Computed values

Compound  Symmetry  Case  Theory  Result  experiment
LiGeI3  R3m  -  r2SCAN+D4  formation energy -0.7 eV atom⁻¹  -
AcFeO2  R-3m  -  r2SCAN+U  mean atomic volume 20 Å3/atom  -
LaOI  P4/nmm  -  vdW-DF-cx  D_calc 6.10 g/cm3; ΔE vs. competing phases -174 meV/atom  -
Fe3Li8N6  C2/c  double counting: following, kelvin: 600  PBEsol+DMFT at 600 K  percentage of magnetic-ion-derived states at the poorer edge of the DMFT gap E_g, reported as 0 if E_g is zero or set by a wide band 0.0 %  -
Ag2SeO4  Fddd  -  r²SCAN  D_calc 5.77 g/cm3; ΔE vs. competing phases -55 meV/atom; atomization energy per atom 3.34 eV atom⁻¹  -
RuKO3  Pm-3m  -  r2SCAN+rVV10  theoretical smallest direct gap 0.30 eV  -
Yb(NO2)2Cl  Pc  -  r²SCAN  formation energy -1.1 eV atom⁻¹  -
Ti4La3O12  Pm  -  PBE  magnetization M 0.0 μ_B/atom  -
VRbI3  P6_3/mmc  -  r2SCAN+rVV10  magnetization M 0.0 μ_B/atom  -
Bi2Se3  C2/m  -  r2SCAN+D4  D_calc 7.44 g/cm3; ΔE vs. competing phases 62 meV/atom  Bi2Se3 (rhombohedral, R-3m): density = 7.66 g/cm³ (293 K)
CrSCl  I4_1md  -  PBE  magnetization M 1.0 μ_B/atom  -
ScRhB2  Pnma  -  r²SCAN  formation energy -0.8 eV atom⁻¹  -
TlFeO2  R-3c  -  r²SCAN  D_calc 7.60 g/cm3; ΔE vs. competing phases -49 meV/atom; atomization energy per atom 4.46 eV atom⁻¹  -
Co3WYB4  P2_1/m  -  r²SCAN  mean atomic volume 10 Å3/atom  -
ZnFeMn2  P4/nmm  -  r²SCAN  D_calc 7.05 g/cm3; atomization energy per atom 3.14 eV atom⁻¹; N(E_F) 0.47 per eV per atom  -
Ti3Fe3Mn2O12  P1  -  r2SCAN+U  ΔE vs. competing phases 23 meV/atom  -
In4SbAs3  I-42m  -  r2SCAN+rVV10  magnetization M 0.0 μ_B/atom  -
RhMoAs  Pnma  -  r²SCAN  formation energy -0.3 eV atom⁻¹  -
Ca5B3N6  Im-3m  -  r2SCAN+rVV10  formation energy -1.3 eV atom⁻¹  -
ArTlTaCl6  F-43m  -  r2SCAN+rVV10  theoretical bandgap energy 3.0 eV  -
MnNiNaO4  R-3m  -  r²SCAN  site magnetic moment (max.) 2.73 Bohr magnetons; saturation magnetisation μ_0M_s 0.00 T; unsigned degree of spin polarisation at E_F 0.0 %  -
MnK2O2  Immm  -  r²SCAN  magnetization M 0.0 μ_B/atom  -
Heusler InPd2Dy  -  -  r²SCAN  D_calc 10.63 g/cm3; ΔE vs. competing phases 6 meV/atom; N(E_F) 0.48 per eV per atom  -
CoHfN  P4/nmm  -  r²SCAN  bulk elastic modulus 239 GPa  -
BiLaNa2Te4  C2/m  -  r2SCAN+rVV10  magnetization M 0.0 μ_B/atom  -
V4Li5O9  P1  -  r2SCAN+U  D_calc 4.10 g/cm3; ΔE vs. competing phases 25 meV/atom  -
Ta2O4IBr  Amm2  -  HSE06  theoretical smallest direct gap 1.95 eV  -
TaI3Br2  P-62c  -  optB86b-vdW  formation energy -0.6 eV atom⁻¹  -
SnTaS3  Pnma  -  r2SCAN+rVV10  formation energy -0.9 eV atom⁻¹  -
Mn2Sb3O10  C2/m  -  r2SCAN+rVV10  site magnetic moment (max.) 3.78 Bohr magnetons; saturation magnetisation μ_0M_s 0.00 T; energy of the lowest non-ferromagnetic order relative to the ferromagnetic state -9 meV per magnetic atom  -
RhNa3H6  P2_1/c  -  r²SCAN  mean atomic volume 11 Å3/atom  -
TbCu3S3  R-3  -  HSE06  D_calc 5.90 g/cm3; ΔE vs. competing phases -15 meV/atom  TbCu3S3 (trigonal, P-3): density = 5.9 g/cm³ (pycnometric)